DFT results

Crystal, Space group, System, measured, Method, Shear modulus [GPa], Young's modulus [GPa]
SrCoZnIn4, P4/mmm, -, -, r2SCAN meta-GGA, 32.2, 79
ZnCo2O4, Fd-3m, -, -, r2SCAN+U, 94, 248
Al, Fm-3m, -, "shear modulus = 25 GPa (fcc, 298 K), Young's modulus = 70 GPa (thin rod)", r2SCAN meta-GGA, 43, 113
wolframite-type GaTaO4, -, -, -, r2SCAN meta-GGA, 95, 250
YPd6Tl, Fm-3m, -, -, r2SCAN meta-GGA, 44, 121
VCoPt, Imm2, spin polarisation off, -, r2SCAN meta-GGA, 88, 237
ThNi2B2, C2/c, spin polarisation off, -, r2SCAN meta-GGA, 57, 155
Si5B2Se, I-42m, -, -, GGA-PBE, 71, 173
La2SiB7, Cmmm, -, -, r2SCAN meta-GGA, 132.1, 308
CaY2C, P-3m1, -, -, r2SCAN meta-GGA, 25, 64
ThPtSn, F-43m, -, -, r2SCAN meta-GGA, 46, 122
KCdP, P-6m2, -, -, r2SCAN meta-GGA, 20, 50